cubic KNaSe [F-43m], (110)-oriented surface, 5.2 Å film by DFT (r2SCAN) => valence band maximum below the vacuum level 3.7 eV